DFT results

According to HSE06 on r2SCAN geometries, a Zn atom (bonded to 3 O; 3.61 Å from the defect) at an O vacancy holding one H (charge +1; as H on metal; the missing O was bonded to 2 In and 1 Ga; nearest metals Ga at 1.9 Å, In at 2.4 Å, In at 2.9 Å, Zn at 3.3 Å and Zn at 4.0 Å) in low-density amorphous InGaZnO4 (4.75 g/cm³) (remark: such values missed their lab check; a learned potential made the glass) has a nuclear quadrupole coupling constant C_Q of ⁶⁷Zn of 48.9 MHz.